Simulation summary

Ag3Bi4O12 [Im-3, no. 204] was studied in r2SCAN, where its NN Ag–O separation equals 2.04 Å and its NN Bi–O separation equals 2.23 Å.

Ba4Pt3Au [Pmm2, no. 25] was studied in r2SCAN, where its average Ba Bader charge equals 1.24 e, its average Pt Bader charge equals -1.31 e and its average Au Bader charge equals -1.02 e.

Within r2SCAN, KBe4P3 [P4/mmm, no. 123] is found to have an energy above the convex hull of 0.0 meV per atom, a cohesive energy Ec of 3.75 eV/atom and a crystallographic density Dx of 2.22 g/cm³.

Within r2SCAN, LaGa2Al [C2/m, no. 12] is found to have an elastic stiffness C11 of 163 GPa, an elastic stiffness C12 of 34.5 GPa, an elastic stiffness C13 of 33.4 GPa, an elastic stiffness C22 of 140 GPa, an elastic stiffness C23 of 47.8 GPa and an elastic stiffness C33 of 150 GPa.

Within r2SCAN, Na2Eu2Ti3O10 [I4/mmm, no. 139] is found to have an average interband contribution to Im(ε) in the 800–2500 nm range of 2.8.

Sc3N2 [P-3m1, no. 164] was studied in r2SCAN, where its maximum ρλ over the transport axes equals 83.6 ×10⁻¹⁶ Ω m².

Au2SnF8 [P-1, no. 2] was studied in HSE06, where its calculated minimum direct band gap equals 3.14 eV, its calculated band gap with SOC equals 3.03 eV and its calculated spin-orbit-corrected direct band-gap energy equals 3.06 eV.

Zn2InGa2 [I4/mmm] was studied in r2SCAN, where its R at λ = 450 nm equals 85 %, its R at λ = 550 nm equals 85 %, its R at λ = 633 nm equals 85 % and its R at λ = 650 nm equals 84 %.

Within r2SCAN, TaNiRhCu [I-4m2] is found to have a NN Ni–Cu separation of 2.64 Å, a NN Ta–Ni separation of 2.64 Å and a NN Ta–Rh separation of 2.64 Å.

Ba12SrAu7 [R-3, no. 148] was studied in r2SCAN, where its Ba 5d contribution to N(EF) in states per eV per Ba atom equals 0.82, its Sr 4d contribution to N(EF) in states per eV per Sr atom equals 0.38 and its Au 5d contribution to N(EF) in states per eV per Au atom equals 0.023.

Within r2SCAN, Ni8SiB2 [C2/m] is found to have a K0 of 238 GPa.

Within r2SCAN, Ba3Ag4Ga2 [C2/m, no. 12] is found to have a number of electrons in occupied 5p states per Ba atom of 6.0, a centroid of the occupied Ba 5p PDOS (EF = 0) of -13.97 eV, a number of electrons in occupied 4d states per Ag atom of 9.9, a centroid of the occupied Ag 4d PDOS (EF = 0) of -4.92 eV, a number of electrons in occupied 4s states per Ga atom of 1.6 and a centroid of the occupied Ga 4s PDOS (EF = 0) of -5.95 eV.

Within r2SCAN, LaRhC2 [Amm2, no. 38] is found to have a main component Vzz of the EFG tensor at La of -6.00 ×10²¹ V/m², a ηQ(La) of 0.61, an unsigned quadrupole coupling constant (QCC) of La of 29.9 MHz, a highest zero-field quadrupole resonance frequency of the La nuclei of 6.15 MHz, a main component Vzz of the EFG tensor at Rh of 23.0 ×10²¹ V/m² and a ηQ(Rh) of 0.04.

Fe2Co [Cmmm, no. 65] was studied in r2SCAN, where its unscreened Drude ħω_p equals 6.21 eV, its lowest plasmon energy ħω_pl equals 7.00 eV, its negative of the ratio of the real to the imaginary part of the permittivity at 633 nm equals 0.02, its total solar absorptance of an opaque surface equals 38 %, its fraction of daylight transmitted by a 10-nm-thick film equals 23 % and its hyperbolic bandwidth equals 0.00 eV.

Ag2CdO4 [I41/amd, no. 141] was studied in r2SCAN, where its electron effective mass equals 1.40 m_e.

Mg2ZrPt [F-43m, no. 216] was studied in r2SCAN, where its volume per atom equals 18.1 Å^3/atom.